With r2SCAN meta-GGA, we obtain for HfZr3As4 in P3m1 a bulk modulus B0 of 128 GPa.
Calculations on Sr3GeBr2 in Immm with r2SCAN+rVV10 yield a bulk modulus B0 of 28 GPa.
Calculations on Sc4GeC2Bi in P-6m2 with r2SCAN meta-GGA yield a bulk modulus B0 of 102 GPa.
With r2SCAN meta-GGA, we obtain for Mo4Nb in C2/m a bulk modulus B0 of 253 GPa.
With r2SCAN meta-GGA, we obtain for Sc3MgY3S8 in R-3m a bulk modulus B0 of 89 GPa.
Calculations on VGe2 (vanadium digermanide) in P6222 with r2SCAN meta-GGA yield a bulk modulus B0 of 145 GPa.
Calculations on HfNiCuIn in F-43m with r2SCAN meta-GGA yield a bulk modulus B0 of 150 GPa.
With r2SCAN+rVV10, we obtain for Mg3Rb2SiAs4 in C222 a bulk modulus B0 of 28 GPa.
With r2SCAN+rVV10, we obtain for SrLaAuSe3 in Cmcm a bulk modulus B0 of 50 GPa.
With r2SCAN+rVV10, we obtain for C12H10Cu3N36O2 in P-1 a bulk modulus B0 of 42 GPa.
Calculations on TiCu3O4 in P21/c with r2SCAN+U yield a bulk modulus B0 of 146 GPa.
Calculations on Re2K3OBr10 in I422 with r2SCAN+rVV10 yield a bulk modulus B0 of 20 GPa.
With r2SCAN+U, we obtain for Cr3MgO9 in Cc a bulk modulus B0 of 24 GPa.
Calculations on AlAu2Zr3 in P4/mmm with r2SCAN meta-GGA yield a bulk modulus B0 of 127 GPa.
Calculations on TaTi3C4 in Pm-3m with r2SCAN meta-GGA yield a bulk modulus B0 of 286 GPa.
With r2SCAN meta-GGA, we obtain for RuRh6Pd in P4/mmm a bulk modulus B0 of 275 GPa.
Calculations on C44H26 in P-1 with r2SCAN+rVV10 yield a bulk modulus B0 of 14 GPa.
With r2SCAN+rVV10, we obtain for AuCu3-type Bi3La a bulk modulus B0 of 59 GPa.
Calculations on Al3CuRhNiZr3 in P-6 with r2SCAN meta-GGA yield a bulk modulus B0 of 145 GPa.
With r2SCAN+rVV10, we obtain for C10H14Cl2CoN2O2 in P-1 a bulk modulus B0 of 20 GPa.
Calculations on GaPtMg2 in P63/mmc with r2SCAN meta-GGA yield a bulk modulus B0 of 97 GPa.
With r2SCAN meta-GGA, we obtain for GaZr2(PO4)3 in R-3c a bulk modulus B0 of 120 GPa.
Calculations on GaFe4Hf in F-43m with r2SCAN meta-GGA yield a bulk modulus B0 of 109 GPa.
With r2SCAN+U, we obtain for Zn2MnP2O8 in P-1 a bulk modulus B0 of 90 GPa.